Computed values

Within r2SCAN meta-GGA, AuCsF3 [C2/m] is found to have a m_e* (DOS) of 3.5 m_0, a N_C (300 K) of 1.7e+20 cm^-3, an energy separation to the next conduction band of 2.62 eV, an effective mass of holes of 1.4 m_0, a m_dh* of 4.3 m_0 and an effective valence band density of states (300 K) of 2.2e+20 cm^-3.
Within r2SCAN with spin–orbit coupling, AgBr3CsH [C2/m] is found to have a r²SCAN bandgap including SOC of 2.87 eV.
Within r2SCAN meta-GGA, Mo3Ta5 [P2/m] is found to have a mean atomic volume of 17.0 Å³/atom.
Ta3Nb3Ru2 [Immm] was studied in r2SCAN meta-GGA, where its Ta 5d partial density of states at the Fermi level per eV per Ta atom equals 0.35, its Nb 4d partial density of states at the Fermi level per eV per Nb atom equals 0.37 and its Ru 4d partial density of states at the Fermi level per eV per Ru atom equals 0.35.
Within r2SCAN meta-GGA, Ca3Ge4In2 [C2/m] is found to have a G of 24.4 GPa, a Young's modulus of 63.1 GPa, a Poisson ratio of 0.29, a volumetric mass density of 4.85 g/cm3, a B of 49.8 GPa and an elastic anisotropy index Aᵁ of 1.4.
Within r2SCAN meta-GGA, La2Rh2In3 [C2/m] is found to have a La 5d partial density of states at the Fermi level per eV per La atom of 0.71, a La 4f partial density of states at the Fermi level per eV per La atom of 0.085, a Rh 4d partial density of states at the Fermi level per eV per Rh atom of 0.49, an In 5s partial density of states at the Fermi level per eV per In atom of 0.047 and an In 5p partial density of states at the Fermi level per eV per In atom of 0.41.
Within r2SCAN+rVV10, Cr2TaTe6 [C2/m] is found to have a Cr local moment of 3.01 μB and a Ta local moment of 0.12 μB.
Within r2SCAN meta-GGA, AgCaGa3 [Cmcm] is found to have a mean Bader atomic volume of calcium of 14.8 Å^3, a mean Bader atomic volume of silver of 24.5 Å^3 and a mean Bader atomic volume of gallium of 20.3 Å^3.